First-principles data

scalar-relativistic r2SCAN gives a two-atom system of uncharged Ir and Tl in free space (lowest electronic state identified) an E_HOMO at R = 0.45 Å of -3.49 eV, an E_HOMO at R = 0.5 Å of -3.89 eV, an E_HOMO at R = 0.6 Å of -5.44 eV, an E_HOMO at R = 0.7 Å of -5.91 eV, an E_HOMO at R = 0.8 Å of -6.06 eV and an E_HOMO at R = 0.9 Å of -6.33 eV. r2SCAN on r2SCAN+rVV10 geometries predicts that a Pca2_1 ZrO2 (001) slab in vacuum (6 cation layers) (polar c axis, 1×2 supercell, 1 OH⁻ adsorbed on the positive surface and as many H⁺ on the negative surface per 53 Å² cell) (remark: not checked against measurements; sensitive to the arrangement of H) has an electron potential energy in vacuum outside the positive polar surface minus that outside the negative one of 1.21 eV. HSE06 ΔSCF on r2SCAN geometries predicts that an In atom (neighbours O at 2.04, 2.10, 2.23, 2.29, 2.33 and 2.63 Å; nearest metal Ga at 2.92 Å; 3.8 Å from the defect) at an O vacancy (charge +2; the missing O was bonded to 1 In, 1 Ga and 1 Zn; nearest metals Ga at 1.7 Å, Zn at 2.4 Å, In at 2.9 Å, Zn at 3.1 Å and In at 3.6 Å) in a-InGaZnO4 (cooling rate 270 K/ps) (remark: not checked against measurements; a learned potential made the glass; the structure isn't a minimum in HSE06; without the cell's charged background, about 0.2 eV higher per unit of positive charge) has a ΔBE(In 3d) relative to the In mean in the defect-free film of 0.36 eV. DFT (PBEsol) gives Hf at a substitutional site (HfRu) in hcp Ru (remark: this method missed its lab check) a lowest eigenvalue of the elastic dipole tensor (positive for lattice expansion) of 11.7 eV, a middle principal value of the elastic dipole tensor P_ij (positive = expands the crystal) of 11.7 eV and a maximum eigenvalue of the elastic dipole tensor P_ij (positive = expansive) of 16.0 eV.